First-principles data

Task: estimate the MACE-MPA-0 (machine-learned potential) result for Sc5Sb2As2S in Imm2.
Answer: E_form -1.25 eV atom⁻¹

Task: estimate the r2SCAN+SOC result for MgYAlGe2 in P3m1.
Answer: DOS within ~0.4 eV of EF 0.132 states/eV per atom

Task: estimate the AK13 result for LiAuP2 in C2/m.
Answer: calculated widest gap in the density of states around EF 1.128 eV and calculated E_LUMO − E_HOMO 1.128 eV

Task: estimate the DFT-r2SCAN result for a neutral O vacancy (site 2 of 4) in VP2O7 in P1 (40-atom cell).
Answer: net spin magnetic moment per cell 4 μ_B and largest atomic spin magnetic moment 0.791 μ_B

Task: estimate the PET-OMAD-S+D3(BJ) (machine-learned potential) result for a (11-20) slab of CdZn2Se2Te in P3m1 (4.2 Å film).
Answer: surface energy σ 0.50 J/m²

Q: What does PET-OMat-S (machine-learned potential) give for ZrNi6Si4 in P-6m2?
A: The E_form is -0.67 eV atom⁻¹.

Q: What does evGW0@PBEsol give for BiTeSeCl4 in P-1?
A: The calculated Eg is 2.65 eV.

Task: estimate the LAK result for MoCr2 in Fd-3m.
Answer: DOS within ~0.4 eV of EF 1.180 states/eV per atom

Q: What does DFT-HSE06 give for the neutral point defect Ga_Mg (next to 8 Mg and 4 Sn) in Mg6GaSn in P4/mmm (32-atom cell, from the pure elements) (remark: doubtful: it includes the strain energy of another functional's geometry)?
A: The ΔEf is 0.18 eV.

Task: estimate the DFT (LDA) result for a neutral N vacancy (site 2 of 2) in Ti8C2N3 in C2/m (26-atom cell, from the pure elements) (remark: doubtful: it includes the strain energy of another functional's geometry).
Answer: ΔEf 5.66 eV

Q: What does DFT-PBEsol give for Sb substituting for Se in a sheet of CrSeBr (1 in 12) (remark: doubtful: the moment doesn't fit the electron count, so bands are partly filled on this k-mesh)?
A: The net spin magnetic moment per cell is 35.22 μ_B and the largest atomic spin magnetic moment is 2.895 μ_B.

Task: estimate the DFT-PBEsol result for Mg2NiGa3 in Cmcm.
Answer: min. optical phonon freq. at Γ (imag. as negative) 58.95 cm-1

Q: What does DFT-PBEsol give for the neutral point defect Vac_Cu (site 1 of 2) in Ti5Cu3 in P4/mmm (32-atom cell, Cu-rich)?
A: The ΔEf is 1.46 eV.

Task: estimate the DFT-PBEsol result for the (101) surface of Nb4VGa3 in I4/mcm (11.1 Å film).
Answer: DOS within ~0.2 eV of EF 0.893 states/eV per atom

Q: What does vdW-DF2 give for PtNiSn2 in P4mm?
A: The DOS within ~0.4 eV of EF is 0.480 states/eV per atom.

Task: estimate the DFT-PBEsol result for the neutral point defect Vac_Ni (site 5 of 5) in FeNi14Si in P4/mmm (32-atom cell).
Answer: DOS within ~0.4 eV of EF 1.313 states/eV per atom, spin polarization around the Fermi energy -44.48 %, net spin magnetic moment per cell 17.74 μ_B and largest atomic spin magnetic moment 2.800 μ_B